Computed values

According to r2SCAN on HSE06 geometries, a niobium atom occupying a silicon lattice site in 4H-SiC (space group P6_3mc) (4H polytype, charge -1, spin 1, on the quasi-cubic site of Si, about C3v symmetry, nucleus: Si with 4 C at 1.83 to 1.90 Å, 3.13 Å from the atom with the most spin, mean of 6 alike) has a spin density integrated over the atom's Voronoi cell of 0.020 electrons.
At the HSE06 level, C on O's site next to N on O's site in HfO2 (space group Pca21) (charge 0, spin 1/2, on the O site with 4 Hf at a mean 2.18 Å and the O site with 4 Hf at a mean 2.18 Å, about C1 symmetry, nucleus: Hf with 6 O at 2.02 to 2.22 Å and 1 N at 2.41 Å, 3.62 Å from the atom with the most spin) (remark: the electron may be partly the host's own) shows a spin density integrated over the atom's Voronoi cell of 0.024 electrons, a l = 0 projected spin population in the atom's PAW sphere of 0.001 electrons, an integrated p spin density inside the atomic PAW sphere of 0.001 electrons and an integrated d spin density inside the atomic PAW sphere of 0.017 electrons.